Within RPBE, FeB-type hafnium monosilicide(100) surface in No. 62 (film 6.9 angstroms in thickness) (remark: doubtful: it includes the strain energy of another functional's geometry) is found to have a surface formation energy of 2.4 J/m².
Within PBEsol, the (10-10) surface of MgZnO2 in R-3m (4.3 Å film) is found to have a surface formation energy of 2.0 J/m².
The (100) facet of AlTaO4 (aluminum tantalate) in No. 12 (film 11.6 angstroms in thickness) was studied in LDA (remark: doubtful: it includes the strain energy of another functional's geometry), where its surface formation energy equals 1.8 J/m².
Within PET-OMAD-S (machine-learned potential), SnCdTe2(11-20) surface in No. 166 (film 4.4 angstroms in thickness) is found to have a surface formation energy of 0.2 J/m².
As measured, HfC (phase not stated) has a mean surface energy of 2.13 J/m² (1723 K, multiphase equilibrium). Within PW91, rock-salt hafnium carbide(001) surface (film 13.9 angstroms in thickness) (remark: doubtful: it includes the strain energy of another functional's geometry) is found to have a surface formation energy of 1.7 J/m².
ordered AlP0.5As0.5(11-20) surface in No. 160 (film 6.0 angstroms in thickness) was studied in PBE+D3 (remark: doubtful: it includes the strain energy of another functional's geometry), where its surface formation energy equals 1.1 J/m².
hcp lithium(0001) surface in No. 194 (film 12.7 angstroms in thickness) was studied in MEAM (force field), where its surface formation energy equals 0.4 J/m².
Within LDA, AgW4(110) surface in No. 139 (film 9.1 angstroms in thickness) (remark: doubtful: it includes the strain energy of another functional's geometry) is found to have a surface formation energy of 2.8 J/m².